First-principles data

| compound | system | theory | remark | core-level C 1s binding energy (from the vacuum level of the adsorbate-free surface, calibrated to one measured line) [eV] |
|---|---|---|---|---|
| α-cristobalite SiO2(101) surface with 4.9 single silanol groups per nm² | C atom (in C5H14InO; bonded to 3 H and In; one of 2 alike) of reacted InMe2(OiPr) (turned into C5H14InO (with H from the slab, on O)), surface coverage 0.61 nm⁻² | HSE06 ΔSCF on r2SCAN+rVV10 geometries | its lab check passed, but had no case like this; other products may be lower | 289.58 |